First-principles data

According to LAK on r2SCAN geometries, an O atom (bonded to 3 In and 1 Ga; 2.57 Å from the defect) at interstitial H (charge -1; as H on metal; nearest metals In at 1.8 Å, In at 2.3 Å, In at 2.7 Å, In at 3.0 Å and Ga at 3.2 Å) in amorphous In-Ga-Zn oxide (In:Ga:Zn = 3:1:1) (remark: such values missed their lab check; a learned potential made the glass; usually not the lowest form at this charge) has a ¹⁷O NMR quadrupolar coupling parameter C_Q of -3.21 MHz.

According to r2SCAN+rVV10, a surface O atom (bonded to 2 H and Al; donating an H bond to O; 0.3 Å below the adsorbate-free surface's top heavy atom) beside intact adsorbed MeOH on hydroxylated α-Al₂O₃(0001) substrate with 5.1 × 10¹⁴ terminal and 5.1 × 10¹⁴ bridging OH groups per cm² (coverage 0.73 × 10¹⁴ cm⁻²) (remark: a bond of the surface opens) has a min. O-H bond distance of 0.97 angstrom, a longest O–H bond length of 1.03 angstrom, a bond distance R(O–Al) of 1.92 angstrom and a H···O hydrogen-bond length (as donor) of 1.58 angstrom.